First-principles data

1. cubic perovskite sodium niobium oxide, P = 4 GPa: WC (remark: doubtful) electron effective mass m* 0.38 m0
2. Fe4N3 (I4/mmm), spins alternating (110) planes: DFT-PBEsol ρ 7.453 g/cm3, avg. NN distance rNN 1.934 Å
3. Sr-Ir-In compound SrIr2In9 (P6/mmm): SG4 density of states within about 0.4 eV of the Fermi energy 0.310 states/eV per atom
4. SnZnSe2 (tin zinc selenide) (P63mc): r2SCAN+rVV10 E_form -0.49 eV per atom
5. silver tantalate (Pm-3m): B3LYP calculated energy band gap 3.71 eV
6. In4GaSb2As3 (Cm): DFT (LDA) calculated energy band gap 0.00 eV
7. CH4N2Se (P21212): rVV10 electron effective mass m* 1.23 m0
8. Pt2S2SeTe (P1), P1-type order, 50% pairs of dissimilar atoms: DFT (LDA) density of states within about 0.4 eV of the Fermi energy 0.290 states/eV per atom
9. Ti-Mo-Cu compound Ti6MoCu (I4/mmm): DFT-HSE06 calculated energy band gap 0.00 eV
10. hexagonal yttria (P-3m1), -3% strain applied along the [11-20] axis: DFT-r2SCAN directionally averaged hole effective mass (harmonic mean) 0.949 m0, energy relative to the unstrained structure 3.344 meV per atom, σ (uniaxial, tension positive) -2.482 GPa
11. murdochite-type Mg6MnO8, +0.5% strain applied along the [001] axis: DFT-HSE06 largest local spin magnetic moment μ_spin 2.980 μ_B
12. La-Os-Al-Ga compound La4Os4AlGa (C2): WC (remark: doubtful: it includes the strain energy of another functional's geometry) E_form -0.22 eV per atom